Calculated properties

crystal, space group, case, functional, result
HoMn3N3, Cm, -, r²SCAN, density 7.12 g/cm^3; formation energy with respect to competing phases 128 meV atom⁻¹; density of states at the Fermi energy 0.17 per eV per atom
tetragonal Hf2TiCo4Sn, "I4/mmm, no. 139", -, r²SCAN, largest atom-resolved magnetic moment 1.36 μB; magnetic polarization J 0.39 T; magnitude of the spin polarisation P at the Fermi energy 100 %; energy gain of the FM state over the most stable alternative spin configuration 23 meV per magnetic atom
rhombohedral Gd2Pt17, "R-3m, no. 166", -, GGA-PBE, largest atom-resolved magnetic moment 6.92 μB; magnetic polarization J 0.47 T; magnitude of the spin polarisation P at the Fermi energy 0.0 %; energy gain of the FM state over the most stable alternative spin configuration 0.0 meV per magnetic atom
triclinic As4O4Cl12, "P-1, no. 2", -, r2SCAN+D4, density 2.80 g/cm^3
Sc(OH)2Br, C2/m, -, r2SCAN+rVV10, density 3.04 g/cm^3; formation energy with respect to competing phases 24 meV atom⁻¹; E_coh 4.75 eV atom⁻¹
trigonal CaGa2Te2Br2, "P3m1, no. 156", no spin, r2SCAN+rVV10, density 4.52 g/cm^3; E_coh 3.54 eV atom⁻¹
hexagonal NaBaSb, "P-62m, no. 189", -, r²SCAN, electronic dielectric permittivity εel (r2SCAN meta-GGA) 8.24
monoclinic LiAlTe2, "P2_1/c, no. 14", -, r2SCAN+rVV10, density 4.25 g/cm^3; E_coh 3.35 eV atom⁻¹